First-principles data

According to r2SCAN+U, Fe₄La₂O₁₁Ra₂ in Cmmm has an electron mass (along b) of 1.7 m_e, an electron mass (along a) of 2.4 m_e and an electron mass (along c) of 2.4 m_e.